Calculated properties

r²SCAN+rVV10 predicts that BeAg2GeTe4 in I-42m has a density of states within about 0.2 eV of the Fermi energy of 0.168 states/eV per atom. SCAN predicts that Ti3Ru in P4/mmm has a density of states within about 0.2 eV of the Fermi energy of 1.136 states/eV per atom, an avg. Fermi velocity v_F of 2.865 10⁵ m/s and a relative total energy (Immm phase taken as zero) of 49.58 meV per atom. LDA gives Nb2PtSi2 in Immm a density of states within about 0.2 eV of the Fermi energy of 0.354 states/eV per atom. rMS-RPBEl predicts that NiAu in P4/nmm (at 4 GPa) has a density of states within about 0.2 eV of the Fermi energy of 0.694 states/eV per atom, an avg. Fermi velocity v_F of 3.495 10⁵ m/s, an electron spin polarization in an energy window around E_F of -56.77 % and a max. atomic spin moment m_s of 0.638 μ_B.